Simulation summary

When orthorhombic AlB<sub>3</sub>N<sub>4</sub> [Imm2, #44] (P = 2 GPa) is calculated with PBE0@PBE, the theoretical smallest direct gap is 4.705 eV.

We ran r²SCAN on orthorhombic BaPbZr<sub>2</sub>O<sub>6</sub> [Amm2, #38] and found that its theoretical smallest direct gap is 4.357 eV.